Computed values

Task: estimate the r²SCAN result for NbOI2-structured monolayer NbOBr2 (initialized with a polar distortion and relaxed) (remark: not checked against measurements).
Answer: lattice constant along the metal-oxygen chain axis 3.885 Å, lattice constant along the halogen-bridged axis 7.033 Å, thickness between its outer atomic planes 4.20 Å, metal dimerization (long minus short metal-metal distance across the halogen bridges) 1.009 Å, in-plane 2D polarization 146 pC/m and effective charge of a metal atom over its polar displacement 9.6 e

Task: estimate the PBEsol + Landauer transport result for sulfur as an impurity at the asymmetrical 70° (10 -6 -4 1)//(8 -6 -2 -9) boundary in h.c.p. ruthenium (most stable arrangement found, 7.94 solute atoms per nm²) (remark: the same calculation in r2SCAN missed its lab check on pure metals' clean boundaries; the solute changed the boundary's structure; a lower structure may exist).
Answer: specific resistance added to the clean boundary's 0.367 fΩ m², specific resistance 1.13 fΩ m², mean electron reflection probability (incident from the (10 -6 -4 1) grain) 61.6 %, mean electron reflection probability (incident from the (8 -6 -2 -9) grain) 66.3 % and Landauer conductance per area 0.5660 ×10¹⁵ S/m²